1. hexagonal close-packed ruthenium, biaxial ε_∥ = +1.6%, (0001) plane: PBEsol (remark: without LO-TO splitting) maximum zone-center phonon frequency (no LO-TO splitting) 268 cm^-1
2. TaMoCo8Al2 (space group P3m1): SevenNet-l3i5 (machine-learned potential) (remark: without LO-TO splitting) maximum zone-center phonon frequency (no LO-TO splitting) 363 cm^-1
3. BeIn5O8 (space group F-43m): MACE-MPA-0 (machine-learned potential) (remark: without LO-TO splitting) maximum zone-center phonon frequency (no LO-TO splitting) 559 cm^-1
4. tetragonal ordered PtIn0.2Al0.8 (space group P4/mmm): PBEsol (remark: without LO-TO splitting) maximum zone-center phonon frequency (no LO-TO splitting) 356 cm^-1
5. monoclinic HfTi2PdNi3P4 (space group Pm): PBEsol (remark: without LO-TO splitting) maximum zone-center phonon frequency (no LO-TO splitting) 430 cm^-1
6. cubic AgNiSn (space group F-43m): PBEsol (remark: without LO-TO splitting) maximum zone-center phonon frequency (no LO-TO splitting) 215 cm^-1
7. ZnTiF6 (space group Fm-3m): PET-MAD-S 1.6 (machine-learned potential) (remark: without LO-TO splitting) maximum zone-center phonon frequency (no LO-TO splitting) 660 cm^-1
8. tetragonal In2AlAs3 (space group I4/mmm): HSE06 (remark: without LO-TO splitting) maximum zone-center phonon frequency (no LO-TO splitting) 233 cm^-1
9. CdBr2, sheet, +1% uniaxial strain in its plane, at right angles to a shortest lattice vector: PBEsol (remark: without LO-TO splitting) maximum zone-center phonon frequency (no LO-TO splitting) 178 cm^-1
10. tetragonal ordered Cs0.5Rb0.5BaP (space group P-4m2): PET-OMat-S (machine-learned potential) (remark: without LO-TO splitting) maximum zone-center phonon frequency (no LO-TO splitting) 188 cm^-1
11. rhombohedral dibarium nitride (Ba2N) (space group R-3m): rVV10 (remark: without LO-TO splitting) maximum zone-center phonon frequency (no LO-TO splitting) 313 cm^-1
12. rhombohedral CoCu6 (space group R-3): PET-OMat-S (machine-learned potential) (remark: without LO-TO splitting) maximum zone-center phonon frequency (no LO-TO splitting) 243 cm^-1